[transition-state theory on r2SCAN+rVV10 (no better than guessing on published processes)] bare W(110) versus amorphous Si2N2O with 1.7 NH2, 3.4 OH and 3.4 NH per nm², initial uptake of tetrakis(dimethylamido)hafnium with no inhibitor, precursor at 10 Pa (remark: this method missed its lab check on sticking probabilities; first steps on ideal surfaces, not a film's selectivity; one patch of a glass that a learned potential made; the limits are for a further step that takes 1 s or no time; the slab has a lower form; this approach missed its lab check on selectivity; uptake on W(110) may be too high): lower limit of log10 of the uptake rate on W(110) over that on Si2N2O (350 °C) = 2.0, upper limit of log10 of the uptake rate on W(110) over that on Si2N2O (350 °C) = 3